Calculated properties

crystal  case  method  remark  closest approach of the molecule's Al to any inhibitor O atom [Å]  vertical position of the precursor's Al atom relative to the topmost non-hydrogen atom of the unperturbed layer, positive above [Å]  net Bader charge of the adsorbed molecule [e]
amorphous SiO2 with 4.1 OH per nm²  isopropoxodimethylaluminium adsorbed on a full inhibitor layer of acetic acid (bound by AcOH + OH* → C2H3O2* + H2O; 3.4 per nm²), 1.45 nm² cell  r2SCAN+rVV10  one patch of a glass that a learned potential made; the slab has a lower form  1.93  0.4  0.04